Simulation summary

TlCu2NbS4 (Ama2) by r2SCAN meta-GGA → calculated energy band gap 1.77 eV
ordered CdS0.25Se0.5Te0.25 (Pmm2, #25) by Stillinger-Weber (force field) → lowest Γ-point phonon frequency excluding acoustic modes (imaginary reported as negative) 60.38 cm^-1